Simulation summary

In3GaP4 (Pm), Ru substituting for Ga, 1 in 4
functional: DFT-PBEsol
remark: doubtful
net spin moment of the cell: 0.334 μB
largest spin moment on one atom: 0.103 μB

M'-type O4TaY, Rh_Ta center, substitution level 1/4
functional: AM05+U+SOC
net spin moment of the cell: 1.962 μB
largest spin moment on one atom: 0.936 μB
largest orbital moment on one atom, in size: 0.095 μB

AgBiP2S6 (P-1, #2), As_S center (site 2 of 6), substitution level 1/24
functional: DFT (LDA)
net spin moment of the cell: 1 μB
largest spin moment on one atom: 0.559 μB

Cd5STe5Zn (Pmm2, #25), neutral Cd_i center, periodic cell with 24 atoms
functional: DFT (r2SCAN)
remark: doubtful
net spin moment of the cell: 0.075 μB

SiS2 (P21/c), In substituting for Si, 25% In
functional: MS0
net spin moment of the cell: 1 μB
largest spin moment on one atom: 0.348 μB

ClSSrTl (R3m, #160), neutral V_Cl center, periodic cell with 28 atoms
functional: hybrid DFT (HSE06)
net spin moment of the cell: 1 μB
largest spin moment on one atom: 0.027 μB

Ba2H2S (P-3m1, #164), Sb_S center, substitution level 1/6
functional: WC
net spin moment of the cell: 1 μB
largest spin moment on one atom: 0.352 μB

ScZn2BiO6 (R3), Cu substituting for Zn (site 2 of 2), 1 in 8
functional: DFT-PBEsol
net spin moment of the cell: 1.046 μB
largest spin moment on one atom: 0.623 μB

AsInS3, Ti_As center in a sheet, substitution level 1/4
functional: PBEsol+SOC
net spin moment of the cell: 1 μB
largest spin moment on one atom: 0.627 μB
largest orbital moment on one atom, in size: 0.016 μB

CaGa2O4 (Fd-3m, #227), neutral V_Ca center, periodic cell with 28 atoms
functional: DFT-PBEsol
net spin moment of the cell: 2 μB
largest spin moment on one atom: 0.437 μB

BiIn2IrO8 (Cmmm, #65), neutral V_O center (next to 1 Bi and 2 In), periodic cell with 24 atoms
functional: r²SCAN+D3(BJ)
remark: not the ground state
net spin moment of the cell: 4 μB
largest spin moment on one atom: 0.905 μB

AlClS (P2_1/m, #11), neutral V_Cl center, periodic cell with 48 atoms
functional: optB88-vdW
net spin moment of the cell: 1 μB
largest spin moment on one atom: 0.673 μB

MnS4Ti (P2/m, #10), As_S center (next to 1 Mn and 2 Ti), substitution level 1/24
functional: hybrid DFT (HSE06)
net spin moment of the cell: 17.02 μB
largest spin moment on one atom: 3.390 μB

zinc-blende BeS, Bi_Be center, substitution level 1/16
functional: DFT-PBEsol
remark: doubtful: the moment doesn't fit the electron count, so bands are partly filled on this k-mesh
net spin moment of the cell: 0.778 μB
largest spin moment on one atom: 0.089 μB

C6Mn2N6Ru (P-31m, #162), neutral V_N center, periodic cell with 30 atoms
functional: r²SCAN+rVV10
remark: doubtful
net spin moment of the cell: 3 μB
largest spin moment on one atom: 4.397 μB

SrAl2Se4 (Cccm), Sn substituting for Al, 1 in 16
functional: r²SCAN+rVV10
net spin moment of the cell: 1 μB
largest spin moment on one atom: 0.182 μB